Computed values

clean (100)-oriented tungsten surface, one impact of a neutral 8 eV He atom, incident along the normal, on a line that passes 1.21 Å from W at the top and 1.58 Å from W at the top, slab at 0 K by r2SCAN molecular dynamics (remark: one trajectory, not a mean) → maximum helium penetration past the outermost surface atom (negative if short of it) -0.45 angstrom, smallest projectile–W internuclear distance during the collision 1.36 angstrom, highest recoil energy among the slab's tungsten atoms 0.49 eV